Simulation summary

With HSE06, we obtain for ordered In₀.₆₂₅Ga₀.₂₅Al₀.₁₂₅As in P4̄ a calculated E_g of 0.82 eV.
Calculations on Pd₃Hg in I4/mmm with r²SCAN yield a calculated E_g of 0.00 eV.
With r²SCAN, we obtain for SrCaCdF₆ in Imm2 a calculated E_g of 5.65 eV.
With r²SCAN, we obtain for orthorhombic Sc₂W₃O₁₂ a calculated E_g of 4.61 eV.